Calculations on Rh2AgSn in Fm-3m with r2SCAN yield an interband ε2 (3 eV) of 11 and an interband ε2 (5 eV) of 6.4.

Calculations on rhombohedral SrGeO3 in R-3 with r2SCAN yield an energy above hull of 167 meV/atom, a cohesive energy of 5.19 eV/atom and a density of 5.42 g/cm³. When SrGeO3 (triclinic, P-1) is measured, the density is 4.47 g/cm³ (direct density measurement).

With r2SCAN, we obtain for ZrTiSn in P4/nmm an interband ε2 (0.5 eV) of 25, an interband ε2 (0.75 eV) of 27, an interband ε2 (1 eV) of 29, an interband ε2 (1.25 eV) of 27, an interband ε2 (1.5 eV) of 24 and an interband ε2 (2 eV) of 20.

With r2SCAN, we obtain for orthorhombic Y2OSe2 in Ibam a bulk over shear modulus of 2.29, a longitudinal sound speed of 5.00 km/s, a transverse sound speed of 2.63 km/s, a mean sound speed of 2.94 km/s, a Debye temperature of 315 K and a minimum lattice thermal conductivity of 0.74 W/(m K).